TaW$_{3}$Si$_{8}$ in Pmmm by HSE06 hybrid DFT -> cell volume per atom 13.6 A^3/atom
wurtzite GaN in P6$_{3}$mc by DFT (PBEsol) -> computed energy band gap 1.90 eV [observed: band gap 3.39 eV (2H, direct)]